First-principles data

amorphous InGaZnO<sub>4</sub> quenched at 270 K/ps, O atom (bonded to 2 In, 1 Ga and 1 Zn at 1.90 to 2.35 Å), defect-free, quenched sample 5 / r2SCAN with semicore states (remark: such values missed their lab check; a learned potential made the glass) / quadrupole coupling C_Q of ¹⁷O 1.98 MHz
amorphous-phase Ga<sub>2</sub>O<sub>3</sub>, O atom (bonded to 3 Ga; 2.45 Å from the defect) at an O vacancy holding one H (charge +1; as H on metal; the missing O was bonded to 3 Ga; nearest metals Ga at 1.7 Å, Ga at 1.8 Å, Ga at 2.4 Å, Ga at 3.0 Å and Ga at 3.1 Å) / LAK on r2SCAN geometries (remark: such values missed their lab check; a learned potential made the glass; includes a lasting rearrangement of the glass) / quadrupole coupling C_Q of ¹⁷O 6.19 MHz
In-Ga-O in the amorphous phase (In:Ga at. ratio 1:5), O atom (bonded to 3 Ga at 1.87 to 1.98 Å) (the lower in coupling of 2 such), defect-free, quenched sample 1 / r2SCAN with semicore states (remark: such values missed their lab check; a learned potential made the glass) / quadrupole coupling C_Q of ¹⁷O 6.35 MHz
amorphous oxide with a metal composition of In:Ga:Zn = 3:1:2, O atom (bonded to 4 Zn; 3.43 Å from the defect) at an O vacancy (charge 0; the missing O was bonded to 2 In and 2 Zn; nearest metals Zn at 1.7 Å, In at 2.0 Å, Zn at 2.3 Å, In at 2.5 Å and In at 3.2 Å) / HSE06 on r2SCAN geometries (remark: such values missed their lab check; a learned potential made the glass; it may ionize in a larger cell) / quadrupole coupling C_Q of ¹⁷O -2.54 MHz
amorphous oxide with a metal composition of In:Ga:Zn = 5:1:3, O atom (bonded to 3 In and 1 Zn; 2.98 Å from the defect) at an O vacancy holding two H (charge 0; as two H on metals; the missing O was bonded to 3 In and 1 Zn; nearest metals In at 2.0 Å, In at 2.5 Å, Zn at 2.5 Å, In at 2.7 Å and In at 2.8 Å) / LAK on r2SCAN geometries (remark: such values missed their lab check; a learned potential made the glass; includes a lasting rearrangement of the glass) / quadrupole coupling C_Q of ¹⁷O 1.73 MHz
Ga-Zn-O in the amorphous phase (Ga:Zn at. ratio 5:1), O atom (bonded to 3 Ga; 3.54 Å from the defect) at an O vacancy holding one H (charge -1; as H on metal; the missing O was bonded to 3 Ga; nearest metals Ga at 1.5 Å, Ga at 1.7 Å, Ga at 2.1 Å, Ga at 3.2 Å and Ga at 3.4 Å) / DFT-r2SCAN (remark: such values missed their lab check; a learned potential made the glass; metals trap two of the electrons, and in HSE06 such forms are almost never as stable as charge +1) / quadrupole coupling C_Q of ¹⁷O 6.29 MHz / field-gradient asymmetry η 0.23
amorphous oxide with a metal composition of In:Ga:Zn = 2:1:2, O atom (bonded to 2 In and 1 Ga; 2.89 Å from the defect) at an O vacancy (charge +2; the missing O was bonded to 3 In; nearest metals In at 2.2 Å, In at 2.9 Å, In at 3.0 Å, Zn at 3.1 Å and Ga at 3.6 Å) / DFT-r2SCAN (remark: such values missed their lab check; a learned potential made the glass) / quadrupole coupling C_Q of ¹⁷O 5.44 MHz / field-gradient asymmetry η 0.48
amorphous oxide with a metal composition of In:Ga:Zn = 2:2:1, O atom (bonded to 1 In, 1 Ga and 1 Zn; 2.65 Å from the defect) at interstitial H (charge -1; as H on metal; nearest metals In at 1.9 Å, In at 2.0 Å, In at 2.2 Å, Zn at 2.9 Å and Ga at 3.2 Å) / HSE06 on r2SCAN geometries (remark: such values missed their lab check; a learned potential made the glass; usually not the lowest form at this charge) / quadrupole coupling C_Q of ¹⁷O 6.11 MHz